First-principles data

## Au7Bi (space group #225), neutral antisite gold on the bismuth sublattice (Au_Bi), Au-rich case, periodic cell with 32 atoms
GGA-PBEsol results
defect formation enthalpy ΔH_f: -0.12 eV